RPBE on r²SCAN+rVV10 geometries gives one Ta atom on free-standing pristine monolayer 1H-MoS2, at 2% biaxial tension (remark: the same calculation in r2SCAN+rVV10 missed its lab check) an energy relative to the free atom (at the transition state for passing through) of -1.79 eV. r²SCAN+rVV10 predicts that one S atom on a free-standing h-BN monolayer with a single-hexagon pore (six atoms removed), each of the 6 pore-edge atoms saturated by one H (remark: r2SCAN+rVV10 missed the one such barrier measured; bonds of the sheet break open) has an energy relative to the free atom (at the transition state for passing through) of 0.98 eV and an energy relative to an adatom on the pristine sheet (at the transition state for passing through) of 1.72 eV. RPBE on r²SCAN+rVV10 geometries predicts that one Pt atom adsorbed on 4% biaxially tensile-strained free-standing pristine monolayer 1H-WSe2 (remark: the same calculation in r2SCAN+rVV10 missed its lab check; the top is a crossing of two electronic states) has an energy relative to the free atom (at the transition state for passing through) of -0.67 eV. r²SCAN+rVV10 predicts that one O atom on free-standing graphene with a four-atom hole (one C and its three neighbours) whose 6 rim atoms each carry one H (remark: r2SCAN+rVV10 missed the one such barrier measured) has an energy relative to the free atom (at the transition state for passing through) of -1.75 eV, an energy relative to ½ O2 (at the transition state for passing through) of 1.06 eV and an energy relative to an adatom on the pristine sheet (at the transition state for passing through) of 0.04 eV.